Computed values

According to transition-state theory on r2SCAN+rVV10, the reaction Ru(C6H6)(chd) → Ru(C6H6)* + chd (Ru(C6H6)(chd) = (benzene)(1,3-cyclohexadiene)ruthenium) at a full inhibitor layer of acetylacetone (enol) (bound by Hacac + NH2* → C5H7O2* + NH3; 3.4 per nm²), less one molecule per cell, on a-Si3N4 slab terminated by NH2 (4.3 nm⁻²) and NH (4.3 nm⁻²) (1.16 nm² cell, gas at 10 Pa) (remark: not checked against measurements; from a constrained structure, not a true saddle; its edge-sharing tetrahedra may be unusually reactive; one patch of a glass that a learned potential made; the slab has a lower form; the true top may be higher; with estimated vibrations) has a log10(A / s⁻¹) for the reaction from the adsorbed state at 250 °C of 13.3 and a log10 k_fwd (k_fwd in s⁻¹, adsorbed reactant) at 250 °C of -21.0. According to transition-state theory on r2SCAN+rVV10, the reaction [C5H9O2]* + Ru(EtCp)2 → EtCp* + [C5H9O2]Ru(EtCp)* (Ru(EtCp)2 = bis(ethylcyclopentadienyl)ruthenium) at a full inhibitor layer of pivalic acid (bound by tBuCOOH → C5H9O2* + ½ H2; 3.8 per nm²) on bare ruthenium(0001) (1.57 nm² cell, gas at 10 Pa) (remark: not checked against measurements; from a constrained structure, not a true saddle; with estimated vibrations) has a log10(A / s⁻¹) for the reaction from the adsorbed state at 250 °C of 12.8 and a log10 k_fwd (k_fwd in s⁻¹, adsorbed reactant) at 250 °C of -34.7. At the transition-state theory on r2SCAN+rVV10 level, the reaction C3H9Si* + H2 → C3H10Si + H* at a full inhibitor layer of (dimethylamino)trimethylsilane (bound by SiMe3(NMe2) + H* → SiC3H9* + C2H7N; 2.7 per nm²) on non-crystalline Al2O3 with 7.2 surface OH groups per square nanometer (1.11 nm² cell, gas at 10 Pa) (remark: this method missed its lab check on layers' densities and losses; one patch of a glass that a learned potential made; the slab has a lower form; with estimated vibrations) shows a log10(A / s⁻¹) for the reaction from the adsorbed state at 250 °C of 10.2 and a log10 k_fwd (k_fwd in s⁻¹, adsorbed reactant) at 250 °C of -13.0. According to transition-state theory on r2SCAN+rVV10, the reaction Ru(acac)2(CO)2 → Ru(acac)2(CO)* + CO (Ru(acac)2(CO)2 = bis(acetylacetonato)dicarbonylruthenium) at a full inhibitor layer of (dimethylamino)trimethylsilane (bound by SiMe3(NMe2) + H* → SiC3H9* + C2H7N; 0.7 per nm²) on methylated amorphous SiO2 with 2.8 × 10¹⁴ Si-CH3/cm² and 1.4 × 10¹⁴ OH/cm² (SiOCH model) (1.45 nm² cell, gas at 10 Pa) (remark: not checked against measurements; one patch of a glass that a learned potential made; the slab may have a lower form; with estimated vibrations) has a log10(A / s⁻¹) for the reaction from the adsorbed state at 250 °C of 11.7 and a log10 k_fwd (k_fwd in s⁻¹, adsorbed reactant) at 250 °C of -9.5. At the transition-state theory on r2SCAN+rVV10 level, the reaction O-H* + Ru(tmm)(CO)3 → O-Ru(CO)3(tmm·H)* (Ru(tmm)(CO)3 = tricarbonyl(trimethylenemethane)ruthenium) at a full inhibitor layer of bis(dimethylamino)dimethylsilane (bound by SiMe2(NMe2)2 + H* → SiC4H12N* + C2H7N; 1.7 per nm²) on non-crystalline HfO2 with 6.7 surface OH groups per square nanometer (1.19 nm² cell, gas at 10 Pa) (remark: not checked against measurements; one patch of a glass that a learned potential made; with estimated vibrations) shows a log10(A / s⁻¹) for the reaction from the adsorbed state at 250 °C of 11.9 and a log10 k_fwd (k_fwd in s⁻¹, adsorbed reactant) at 250 °C of -7.1. According to transition-state theory on r2SCAN+rVV10, the reaction Hf(NMe2)4 → C8H23HfN4* + H* (by C-H scission; Hf(NMe2)4 = tetrakis(dimethylamido)hafnium) at a full inhibitor layer of benzotriazole (bound by benzotriazole → C6H5N3*; 2.0 per nm²) on bare tungsten(110) (1.48 nm² cell, gas at 10 Pa) (remark: not checked against measurements; with estimated vibrations) has a log10(A / s⁻¹) for the reaction from the adsorbed state at 250 °C of 8.5 and a log10 k_fwd (k_fwd in s⁻¹, adsorbed reactant) at 250 °C of 2.3. According to transition-state theory on r2SCAN+rVV10, the reaction O-H* + HfCpCl3 → O-Hf(C5H5)Cl2* + HCl (HfCpCl3 = trichloro(cyclopentadienyl)hafnium) on hydroxylated m-ZrO2(-111) with 4.5 bridging OH/nm² (1.33 nm² cell, gas at 10 Pa) (remark: this method missed its lab check on sticking probabilities; a higher saddle may lie on the way; an unconfirmed saddle; an upper limit; includes a rearrangement of the surface; with estimated vibrations) has a log10(A / s⁻¹) for the reaction from the adsorbed state at 250 °C of 12.3 and a log10 k_fwd (k_fwd in s⁻¹, adsorbed reactant) at 250 °C of -2.8. At the transition-state theory on r2SCAN+rVV10 level, the reaction [C5H4N]* + RuCp2 → C5H5* + [C5H4N]Ru(C5H5)* (RuCp2 = bis(cyclopentadienyl)ruthenium) at a full inhibitor layer of pyridine (bound by pyridine → C5H4N* + ½ H2; 4.5 per nm²), less one molecule per cell, on bare TiN(100) surface (1.78 nm² cell, gas at 10 Pa) (remark: not checked against measurements; a structure isn't fully relaxed; from a constrained structure, not a true saddle; with estimated vibrations) shows a log10(A / s⁻¹) for the reaction from the adsorbed state at 250 °C of 12.8 and a log10 k_fwd (k_fwd in s⁻¹, adsorbed reactant) at 250 °C of -50.6. According to transition-state theory on r2SCAN+rVV10, the reaction MoO2Cl2 → MoO2Cl* + Cl* at a full inhibitor layer of methanesulfonic acid (bound by MeSO3H → CH3SO3* + ½ H2; 5.9 per nm²) on bare molybdenum(110) (1.54 nm² cell, gas at 10 Pa) (remark: not checked against measurements; from a constrained structure, not a true saddle; the inhibitors move aside, over an unknown barrier; the top may be a constrained point on the way into the layer; with estimated vibrations) has a log10(A / s⁻¹) for the reaction from the adsorbed state at 400 °C of 13.9 and a log10 k_fwd (k_fwd in s⁻¹, adsorbed reactant) at 400 °C of 4.4. At the transition-state theory on r2SCAN+rVV10 level, the reaction AlMe2(OiPr) → AlMe(OiPr)* + Me* (AlMe2(OiPr) = isopropoxodimethylaluminium) at a full inhibitor layer of acetylacetone (enol) (bound by Hacac → C5H7O2* + ½ H2; 2.7 per nm²) on bare Cu(111) (1.48 nm² cell, gas at 10 Pa) (remark: not checked against measurements; from a constrained structure, not a true saddle; the inhibitors move aside, over an unknown barrier; the top may be a constrained point on the way into the layer; with estimated vibrations) shows a log10(A / s⁻¹) for the reaction from the adsorbed state at 250 °C of 13.1 and a log10 k_fwd (k_fwd in s⁻¹, adsorbed reactant) at 250 °C of 0.8.